First-principles data

Q: What does r2SCAN+rVV10 give for the reaction O-H* + AlMe2(OiPr) → O-AlMe2* + iPrOH (first ligand exchange) on α-cristobalite SiO2(101) at a hydroxyl coverage of 4.9 nm⁻² (one OH per silanol Si) (in-plane supercell area of 1.63 nm²) (remark: this method missed its lab check on barriers)?
A: The activation energy from the adsorbed state is 0.24 eV, the transition state energy E_TS referenced to the non-interacting reactants is -1.43 eV, the transition-state energy relative to the adsorbed products is 0.80 eV and the overall barrier height including desorption, max(E_j − E_i) over all states i and later states j is 1.40 eV.